Q: What does DFT-r2SCAN give for Eu2Pt4AlSi3 [P-4m2]?
A: The enthalpy of formation is -1.09 eV atom⁻¹.

Task: estimate the DFT-r2SCAN result for La2RhPtIn4 [Amm2].
Answer: interband imaginary permittivity ε″ at 0.5 eV 67, interband imaginary permittivity ε″ at 0.75 eV 30, interband imaginary permittivity ε″ at 1 eV 20, interband imaginary permittivity ε″ at 1.25 eV 22, interband imaginary permittivity ε″ at 1.5 eV 22 and interband imaginary permittivity ε″ at 2 eV 23